| compound | method | remark | result |
|---|---|---|---|
| the gas-phase reaction Hf(NHtBu)(OMe)3 → Hf(NH2)(OMe)3 + Me2C=CH2 | PBE0-D3(BJ) | not checked against measurements | ΔH_rxn at 298 K 74.7 kJ/mol; entropy of reaction, ΔS_rxn (T = 298 K, P = 1 bar) 201 J/(mol K) |
| gas-phase reaction CH3CHCHCCH → CH2CCHCCH + H2 | CCSD(T)//PBE0-D3(BJ) | not checked against measurements | ΔrH(298 K) 183.8 kJ/mol |